DFT results

Calculations on a neutral B interstitial in La2Au7Al3 (space group P2/m) (24-atom cell, from the pure elements) with r2SCAN meta-GGA yield an energy of formation of 1.84 eV.
With PET-MAD-S 1.6 (machine-learned potential), we obtain for Sc2Cu2Sn (space group P4/mbm, No. 127) a VRH shear modulus G of 36.58 GPa, an isotropic Young's modulus in the Voigt–Reuss–Hill (VRH) scheme of 95.41 GPa, a second-order elastic constant C11 of 145.2 GPa, a second-order elastic constant C12 of 40.82 GPa, a second-order elastic constant C13 of 72.57 GPa and a second-order elastic constant C33 of 83.35 GPa.
Calculations on a HfZr2NbN4(110) slab (space group P4/mmm, No. 123) (11.2 Å thick film) with PET-OMat-S (machine-learned potential) yield a surface energy per unit area of 1.09 J/m2.
Calculations on the neutral V_Ti defect (next to 10 Al and 2 Ti) in Ti3TaPt2Al6 (space group Imm2, No. 44) (24-atom supercell) with r2SCAN meta-GGA (remark: doubtful: the average over energy may be far from the value at the Fermi level itself, and can even change the other way) yield an average DOS within approximately ±0.4 eV of the Fermi level of 0.639 states/eV per atom.
Calculations on the Al_In defect in hexagonal InGaO3 (space group P6_3/mmc, No. 194) (1/8 substitution) with DFT-LDA yield a computed width of the largest electronic gap close to E_F of 1.640 eV and a computed HOMO-LUMO energy gap ΔE_HL of 1.640 eV. When undoped InGaO3 (β-Ga2O3 type, C2/m) is measured, the band gap is 3.3 eV (approximate).
With HSE06 hybrid DFT, we obtain for the Ga_Fe defect in Fe3Sn (space group P6_3/mmc, No. 194) (1/18 substitution) an average DOS within approximately ±0.4 eV of the Fermi level of 0.318 states/eV per atom, a spin polarisation in the vicinity of the Fermi level of -34.59 %, a net μ_spin per cell of 47.63 Bohr magnetons and a largest on-site spin moment of 2.991 Bohr magnetons.
Calculations on HgZn2Te3 (space group Imm2, No. 44) with DFT-LDA yield a lowest zone-center optical phonon frequency (negative if imaginary) of 33.03 cm^-1.
With N12, we obtain for a ScPd4Au5(001) slab (space group P-1, No. 2) (18.2 Å thick film) a vacuum work function of 4.60 eV.
With HSE06 hybrid DFT, we obtain for a Mg2Hf2Pt3(10-11) slab (space group R-3m, No. 166) (11.7 Å thick film) a vacuum work function of 3.20 eV.
With r2SCAN meta-GGA, we obtain for U2BiN2 (space group I4/mmm, No. 139) a magnetic moment of 0.64 Bohr magnetons per atom.
Calculations on LaScO3 (space group R-3, No. 148) with r2SCAN meta-GGA yield a heat of formation of -3.70 eV atom⁻¹.
Calculations on hexagonal GdInO3 with r2SCAN meta-GGA yield a largest on-site spin moment of 6.750 Bohr magnetons.
Calculations on a Ga8Al3(100) slab (space group C2/m, No. 12) (8.5 Å thick film) with r2SCAN+SOC (remark: doubtful: it includes the strain energy of another functional's geometry) yield a surface energy per unit area of 0.53 J/m2.
With MACE-MPA-0 (machine-learned potential), we obtain for the neutral V_Si defect in Tl2HgSiTe4 (space group I-42m, No. 121) (32-atom cell, μ_i = μ_i(pure element)) an energy of formation of 1.78 eV.
With DFT (PBEsol), we obtain for a SrLaTeSe(11-20) slab (space group R3m, No. 160) (4.4 Å thick film) a vacuum work function of 2.53 eV.
With HSE06 hybrid DFT, we obtain for a ZrAl2Si(100) slab (space group I4/mmm, No. 139) (3.8 Å thick film) (remark: doubtful: it includes the strain energy of another functional's geometry) a surface energy per unit area of 1.79 J/m2.
With vdW-DF2, we obtain for the neutral V_Se defect (site 1 of 2) in Pt2S2SeTe (space group Cm, No. 8) (36-atom cell, μ_i = μ_i(pure element)) (remark: doubtful: it includes the strain energy of another functional's geometry) an energy of formation of 0.71 eV.
With r2SCAN meta-GGA, we obtain for an Ir3Ni(11-20) slab (space group P-6m2, No. 187) (8.1 Å thick film) an average nearest-neighbor distance ⟨d_NN⟩ of 2.514 Å, a slab thickness between the outermost nuclei of 6.497 Å and a shortest interatomic distance of 2.468 Å.
With WC, we obtain for a Ni2InGa2(0001) slab (space group P-3m1, No. 164) (9.7 Å thick film) an average DOS within approximately ±0.2 eV of the Fermi level of 0.385 states/eV per atom.
With rVV10, we obtain for YBr3 (space group R-3, No. 148) a computed bandgap of 3.53 eV.
With DFT-LDA, we obtain for the P_As defect in Cu3AsSe4 (space group P-43m, No. 215) (1/8 substitution) an average DOS within approximately ±0.4 eV of the Fermi level of 0.449 states/eV per atom.
With HSE06 hybrid DFT, we obtain for a two-dimensional (2D) nanosheet of HPbOI (space group C2/m, No. 12) (N = 2 layers) a computed smallest valence-to-conduction band gap at the same k-point of 3.000 eV.
With PBEsol+D3(BJ), we obtain for the P_S defect in Sn3S2Se4 (space group P-3m1, No. 164) (1/8 substitution) a computed HOMO-LUMO energy gap ΔE_HL of 0.000 eV.
Calculations on the neutral V_Sn defect (site 2 of 3) in MgLa2Sn8 (space group P4/mmm, No. 123) (33-atom supercell) with optB88-vdW yield an average DOS within approximately ±0.4 eV of the Fermi level of 0.556 states/eV per atom.